{"formula": "a-Al2O3 slab with 7.2 surface OH per nm²", "case": "reaction [C3H4F3S]* + MoO2Cl2 → Cl* + [C3H4F3S]MoO2Cl at a full inhibitor layer of CF3C2H4SH (bound by CF3C2H4SH + OH* → C3H4SF3* + H2O; 2.7 per nm²), less one molecule per cell,, 1.11 nm² supercell, gas pressure 10 Pa", "xc": "transition-state theory on rev-vdW-DF2//r2SCAN+rVV10", "remark": "not checked against measurements; an unconfirmed saddle; one patch of a glass that a learned potential made; other bonds change too; the slab has a lower form; with estimated vibrations", "log10(net TOF / s⁻¹) at 250 °C, without competing reactions": 4.2, "log10(net TOF / s⁻¹) at 400 °C, without competing reactions": 4.1, "log10(net TOF / s⁻¹) at 550 °C, without competing reactions": 3.9}
{"formula": "silicon (100) surface in the 2×1 reconstruction with one hydrogen atom bonded to each dimer atom", "case": "C atom (in C6H18N3Sn; bonded to 3 H and N; one of 6 alike) of reacted Sn(NMe2)4 (split into C6H18N3Sn (on Si) and C2H6N (on Si)), surface coverage 0.85 nm⁻²", "xc": "r2SCAN ΔSCF on r2SCAN+rVV10 geometries", "remark": "not checked against measurements; other products may be lower", "carbon 1s binding energy minus that of carbon bonded to 3 hydrogen atoms and one nitrogen atom in gaseous Sn(NMe2)4 [eV]": -0.90, "initial-state C 1s CLS (ref.: C bonded to 3 H and N in gas-phase Sn(NMe2)4) [eV]": 0.26, "final-state (screening) part of the C 1s shift (relative to C bonded to 3 H and N in gaseous Sn(NMe2)4) [eV]": -1.16}
{"formula": "NH2/NH-terminated amorphous Si3N4 (4.3 NH2/nm², 4.3 NH/nm²)", "case": "reaction GeH4 → GeH3* + H* (with the H going to the surface's N, opening one of the surface's Si-N bonds), 1.16 nm² supercell, gas pressure 10 Pa", "xc": "transition-state theory on r2SCAN+rVV10", "remark": "this method missed its lab check on sticking probabilities; its edge-sharing tetrahedra may be unusually reactive; one patch of a glass that a learned potential made; the product can fall back, so it assumes a further step that takes 1 s; the slab has a lower form", "log10(net TOF / s⁻¹) at 150 °C, without competing reactions": -12.7, "log10(net TOF / s⁻¹) at 250 °C, without competing reactions": -12.3, "log10(net TOF / s⁻¹) at 350 °C, without competing reactions": -12.1, "log10(net TOF / s⁻¹) at 450 °C, without competing reactions": -11.9}
{"formula": "the 180° domain wall on (11-20) in wurtzite SiC", "case": "the armchair inversion boundary, at +2% biaxial strain across the polar axis", "xc": "r2SCAN+rVV10", "remark": "not checked against measurements", "σDW [mJ/m²]": 494.9, "Ea for one-step motion of the whole domain wall, per unit area [mJ/m²]": 538.9, "zero-barrier field for rigid domain-wall motion at 0 K [MV/cm]": 34, "polarisation change across the domain wall [μC/cm²]": 367.2}